Computed values

* amorphous InGaZnO4 (cooled at 3 K/ps), O atom (bonded to 2 In, 1 Ga and 1 Zn; 2.36 Å from the defect) at an O vacancy (charge 0; the missing O was bonded to 1 In, 1 Ga and 2 Zn; nearest metals Ga at 1.5 Å, Zn at 1.5 Å, In at 2.2 Å, Zn at 2.5 Å and Zn at 3.6 Å): r2SCAN meta-GGA (remark: not checked against measurements; a learned potential made the glass; with the core hole its sign may differ) initial-state O 1s binding-energy shift (relative to its element's mean in the defect-free film) 0.23 eV, initial-state O 1s binding-energy shift (relative to the same atom without the defect) 0.19 eV